potassium metaphosphate (KPO₃) (space group P2₁/c, #14); DD-r2SCANH; lowest direct band-to-band transition energy minus band gap in DD-r2SCANH 0.00 eV
potassium uranate (K₂UO₄) (space group I4/mmm, #139); DD-r2SCANH with spin-orbit coupling; lowest direct band-to-band transition energy minus band gap in DD-r2SCANH 0.47 eV